Computed values

amorphous InGaZnO4 (cooled at 3 K/ps), O atom (bonded to 2 In and 1 Ga; 3.51 Å from the defect) at interstitial H (charge -1; as H on metal; nearest metals Zn at 1.8 Å, In at 1.9 Å, Zn at 2.5 Å, In at 3.4 Å and Zn at 3.5 Å) by LAK on r2SCAN geometries (remark: such values missed their lab check; a learned potential made the glass; usually not the lowest form at this charge; includes a lasting rearrangement of the glass) → quadrupole coupling C_Q of ¹⁷O 5.37 MHz